r2SCAN ΔSCF on r2SCAN+rVV10 geometries predicts that a surface Ru atom (bonded to 9 Ru, and to F of the adsorbate; 1.2 Å below the adsorbate-free surface's top heavy atom) beside reacted hexafluorobutadiene (split into F (on Ru) and C4F5 (on O and Ru)) on 0.25 ML O(hcp)/Ru(0001)-(2×2) (0.99 nm⁻² coverage) (remark: its lab check passed, but had no case like this; other products may be lower) has a core-level Ru 3d5/2 binding energy (from the Fermi level, calibrated to one measured line) of 279.70 eV, a core-level Ru 3d5/2 binding-energy shift (relative to the substrate's own line) of -0.29 eV, an initial-state part of the Ru 3d5/2 shift (relative to the substrate's own line) of -0.25 eV and a final-state (screening) part of the Ru 3d5/2 shift (relative to the substrate's own line) of -0.04 eV.